Computed values

Task: estimate the r2SCAN meta-GGA result for interstitial C near the SiO₂/4H-SiC interfaces on both polar faces (model 3) (Δz = 1.5 Å into 4H-SiC from interface 1 (SiO₂ on the (0001) Si face), bonded to 2 C + 1 Si when q = +2 and to 1 C + 3 Si when q = -2) (remark: one site in one model; shallow levels aren't counted; the defect moves or rebonds away from this site; its depth differs with its charge).
Answer: stable charge state at the VBM of 4H-SiC 2 e and lowest-formation-energy charge state at the 4H-SiC conduction band minimum -1 e